PBEsol ΔSCF on r2SCAN+rVV10 geometries predicts that a C atom (in C4H12NSi; bonded to 3 H and C; one of 3 alike) of the adsorbed product of the step O-H* + SiH2(NHtBu)2 → O-SiH2(NHtBu)* + tBuNH2 on amorphous SiO2 with 4.1 OH per nm² (coverage 0.69 per nm²) (remark: not checked against measurements; one small patch, and a learned potential made the glass; the surface is metastable, as it has a lower form; the product may have lower forms) has a core-level C 1s binding-energy shift (relative to C bonded to 3 H and C in gaseous SiH2(NHtBu)2) of -0.22 eV.